We ran r2SCAN on Mg₃FeSi₂O₈ (space group Pmc2₁) ((001)-plane biaxial strain: +2%) (remark: doubtful) and found that its strain-induced change in total energy is 7.162 meV/atom.
When a freestanding sheet of GeSe (+0.8% in-plane biaxial strain) is calculated with PET-OMAD-S (machine-learned potential), the strain-induced change in total energy is 1.014 meV/atom and the average in-plane stress σ2D (+ tensile, − compressive) is 0.492 N/m.
When ReO3-type WO₃ (under uniaxial strain of +0.8% in the [001] direction) is calculated with SevenNet-l3i5 (machine-learned potential), the strain-induced change in total energy is 1.635 meV/atom and the tension-positive uniaxial stress is 4.487 GPa.
We ran PET-MAD-S 1.6 (machine-learned potential) on ordered Hf₀.₅Ti₀.₅O₂ (space group I-4m2) ((001)-plane biaxial strain: -2.4%) and found that its strain-induced change in total energy is 12.66 meV/atom and its ⟨σ∥⟩ (tension positive) is -6.559 GPa.